Calculated properties

With r2SCAN meta-GGA, we obtain for DyCd2 in P6/mmm a plasma energy of 5.4 eV, a root mean square Fermi speed of 0.64 ×10⁶ m/s, a states of both spins at Fermi level of 0.66 per eV per atom, an electron phonon coupling lambda of 0.66, a transport electron phonon coupling of 0.77 and a phonon energy below which half of the transport coupling lies of 6.2 meV.
With r2SCAN meta-GGA, we obtain for V2Mo5 in C2/m a plasma energy of 7.1 eV, a root mean square Fermi speed of 0.74 ×10⁶ m/s, a states of both spins at Fermi level of 0.52 per eV per atom, an electron phonon coupling lambda of 0.27, a transport electron phonon coupling of 0.27 and a phonon energy below which half of the transport coupling lies of 28 meV.